chlorine at the Σ17 (530)[001] symmetric tilt boundary of bcc W (substitutional at the most compressed W site, one solute per 0.88 nm²) was studied in r2SCAN (remark: this method missed its lab check), where its impurity segregation energy with respect to the substitutional position in bulk W (negative = attractive) equals -1.67 eV.
The band of the Si-H stretch of SiH bonded to two Ge and Si (one mode per cell) at the reacting site after the step SiH3CH3(g) → SiH2CH3* + H* (at the two atoms of one dimer (bare Si and bare Si)) on clean Si0.5Ge0.5(001) with the 2×1 reconstruction (in-plane cell area of 2.5 nm²) was studied in PBEsol (remark: the product may have lower forms), where its wave number (harmonic) equals 2081 1/cm.
Within r2SCAN, a B–Mn defect pair (B_Ga–Mn_Ga) in wurtzite GaN (charge +1, C1 symmetry, local vibrational mode: the 7th highest of 10, mostly of atoms other than the defect's B, in a phonon gap) is found to have a fraction of the mode's kinetic energy on a nearby N atom (largest contribution among 3 such atoms) of 0.31, a kinetic energy distribution (KED) fraction for the more strongly contributing of 2 N atoms located 1.67 Å from the defect B of 0.08, a kinetic energy distribution (KED) fraction for the more strongly contributing of 2 N atoms located 1.65 Å from the defect B of 0.08, a KE(N)/KE(mode) for N at 1.65 Å from defect B (lower ratio of 2 such atoms) of 0.07, a normalized kinetic energy distribution (KED) weight of the N atom contributing 2nd most to the mode out of 3 nearby of 0.06 and a KE(N)/KE(mode) for N at 1.67 Å from defect B (lower ratio of 2 such atoms) of 0.05.
Within r2SCAN, ZrO2 (polar orthorhombic, No. 29) doped with Ge and Ti on 3.12% and 3.12% of the cation sites respectively (stress-free, one Zr30GeTiO64 SQS, most favourable unconstrained ferroelectric reversal path identified in a cell of 32 f.u.) (remark: not checked against measurements) is found to have an energy barrier for polarization reversal of 10.3 meV per formula unit.
Within r2SCAN+rVV10//rev-vdW-DF2, the elementary step Al(CH3)Cl2* → AlCl2* + CH3* over Al/Cu-terminated CuAl2(101) (θ phase) (remark: the same calculation in rev-vdW-DF2 missed its lab check) is found to have an activation energy from the adsorbed reactant of 0.59 eV and a transition-state energy relative to the gas-phase reactant of -1.04 eV.
The reaction C3H7* → H* + C3H6(g) (β-hydride elimination; the group's β H atom goes to the Ge atom that bore the alkyl) at the two atoms of one dimer (Ge-C3H7 and Ge-H) on otherwise H-covered Ge(001)-2×1 (2.56 nm² cell) was studied in transition-state theory on RPBE//r2SCAN+rVV10 (remark: not checked against measurements), where its base-10 logarithm of the barrier-crossing rate constant in s⁻¹ at 300 °C equals -11.7, its base-10 logarithm of the barrier-crossing rate constant in s⁻¹ at 400 °C equals -7.9 and its base-10 logarithm of the barrier-crossing rate constant in s⁻¹ at 500 °C equals -5.1.
The etch step (*O)3SiCl + HCl(g) + H2O(g) → (*O)2SiCl2 + *OH + H2O(g) (HCl breaking the Si-O back bond, with H2O as the proton's relay) on low-cristobalite SiO2(101) carrying 4.9 single silanol (≡Si–OH) sites per nm² (simulation cell of 1.63 nm²) was studied in HSE06-D3(BJ)//r2SCAN+rVV10 (remark: r2SCAN+rVV10 missed its lab check on barriers; a higher saddle may lie on the way; a lower path may exist), where its saddle-point energy relative to the separated-reactant asymptote equals 0.91 eV and its transition-state energy relative to the adsorbed products equals 0.35 eV.
N on O's site next to Sr on Hf's site in HfZrO4 [Pc] (polar orthorhombic phase, Hf and Zr in alternate (001) planes, charge +1, on the O site with 2 Hf at 2.04 to 2.13 Å and 1 Zr at 2.17 Å, atom: O with 1 N at 1.46 Å, 1 Hf at 2.10 Å, 1 Zr at 2.31 Å and 1 Sr at 2.49 Å, 1.5 Å from the defect) was studied in r2SCAN, where its ground-state Bader charge of O equals -0.91 e and its change in O Bader charge relative to the perfect crystal equals 0.41 e.
Within HSE06, a Ga–H defect pair (Ga_As–H_i) in cubic GaAs (minimum-energy configuration at every charge state) is found to have a change in defect formation energy at -1.5% volumetric strain under hydrostatic deformation, charge state 0 of 81 meV, a change in defect formation energy at +1.5% volumetric strain under hydrostatic deformation, charge state 0 of -83 meV, an E_f(ε) − E_f(0) for charge state q = 0, biaxial strain ε = -2% in the (001) plane, most favorable orientation of 76 meV, an E_f(ε) − E_f(0) for charge state q = 0, biaxial strain ε = +2% in the (001) plane, most favorable orientation of -152 meV, a change in defect formation energy at -1% strain under uniaxial stress along [110] for charge state 0, most favorable orientation of -1 meV and a change in defect formation energy at +1% strain under uniaxial stress along [110] for charge state 0, most favorable orientation of -54 meV.
Within HSE06 on r2SCAN geometries, an O atom (bonded to 1 In and 2 Zn; 2.97 Å from the defect) at an O vacancy with one H 2.2 Å away (charge -1; as H on metal; the missing O was bonded to 2 Ga and 1 Zn; the metals nearest to the vacant site are Ga at 1.6 Å, Zn at 1.7 Å, Ga at 2.7 Å, Zn at 3.1 Å and Zn at 3.2 Å) in amorphous InGaZnO_x (In/Ga/Zn molar ratio 1/1/2) (remark: such values missed their lab check; a learned potential made the glass; metals trap two of the electrons, and in HSE06 such forms are almost never as stable as charge +1; includes a lasting rearrangement of the glass) is found to have a ¹⁷O C_Q of 4.98 MHz.
the reaction Ru(Me-amd)2(CO)2* → Ru(Me-amd)(CO)2* + Me-amd* on Ru(0001) precovered with 7.5 O per nm² (1.59 nm² cell, Me-amd: N,N'-dimethylacetamidinate) was studied in harmonic transition-state theory on optB88-vdW//rev-vdW-DF2 (remark: the same calculation in rev-vdW-DF2 missed its lab check on clean surfaces' barriers; the barrier may be far too high, as the path may not begin at the reactant's lowest pose; may be too fast, as any rise to the separated fragments isn't counted), where its 200 °C forward rate constant, log10(k/s⁻¹) equals -3.0, its 300 °C forward rate constant, log10(k/s⁻¹) equals 0.1, its 400 °C forward rate constant, log10(k/s⁻¹) equals 2.4 and its log10 of the reactive sticking probability at 300 °C, assuming no blocking by the layer equals 0.0.
A Li–S defect pair (Li_Ga–S_O) in monoclinic Ga2O3 (charge +1, spin 1/2, on the Ga site with 4 O at a mean 1.84 Å and the O site with 3 Ga at a mean 1.91 Å, about C1 symmetry, nucleus: Ga with 5 O at 1.93 to 2.07 Å and 1 S at 2.38 Å, 2.38 Å from the atom with the most spin) was studied in PBEsol on HSE06 geometries (remark: this charge is never the stable one; the isotropic part lacks core polarization), where its gallium-69 contact hyperfine constant equals -51.4 MHz and its anisotropic part (A∥ − a_iso)/2 of the ⁶⁹Ga hyperfine interaction equals -0.87 MHz.
Within RPBE//rev-vdW-DF2, the elementary step SiH3N(CH3)2* → N(CH3)2* + SiH3* on the Si-terminated C54-TiSi2(111) slab bearing 13.2 F per nm² (in-plane cell area 1.36 nm²) (remark: the layer has a lower arrangement that the search missed; the barrier may be too high, as the path starts above the reactants' lowest state; the surface itself rearranges; counts from the reactant's rearranged layer; the top may be too high, as its layer is in a higher form than the reactant's; the search may have missed a lower arrangement of the layer; may include a further rebuilding of the surface; the layer is metastable; the clean surface's value is doubtful; it binds differently on the clean surface) is found to have an ETS(covered) − ETS(clean), both relative to the gas phase of 1.40 eV.
Within rev-vdW-DF2, the Si-terminated PtSi(011) surface with one Si atom at 5.1 Å depth replaced by Zr (c > a > b cell setting) is found to have a Zr z-coordinate relative to the top atoms of the clean slab (positive towards vacuum) of -5.08 Å, a shift of Zr from its lattice site of 0.50 Å, a distance between Zr and the closest Pt atom of 2.59 Å, a distance between Zr and the closest Si atom of 2.93 Å, a net Bader charge of Zr of 1.71 e and a maximal displacement magnitude among host atoms of 0.74 Å.
Pt(CH2CHCH2)2 adsorbed on Pt(111) was studied in RPBE//rev-vdW-DF2 (remark: the same calculation in rev-vdW-DF2 missed its lab check on binding energies), where its Gibbs adsorption energy within the harmonic approximation at 200 °C and 10 Pa equals 0.26 eV, its Gibbs adsorption energy within the harmonic approximation at 300 °C and 10 Pa equals 0.56 eV and its Gibbs adsorption energy within the harmonic approximation at 400 °C and 10 Pa equals 0.86 eV.
An O atom (neighbours Ga at 1.93 Å (which has 4 O), In at 2.23 Å (5 O), In at 2.24 Å (6 O), In at 2.31 Å (5 O)) in amorphous InGaZnO_x (In/Ga/Zn molar ratio 3/1/2) (non-defective cell, melt-quench realization 5, spectrum broadened by 1 eV, photon energies calibrated using the experimental ZnO peak) was studied in r2SCAN with half a core hole (remark: not checked against measurements; a learned potential made the glass), where its O K-edge XANES peak height (absolute cross section, peak 1 of 3) equals 1.01 Mb, its absolute height of the 2nd of 3 peaks in the oxygen K-edge absorption spectrum equals 1.05 Mb and its oxygen K-edge X-ray absorption cross section at peak 3 of 3 equals 0.99 Mb.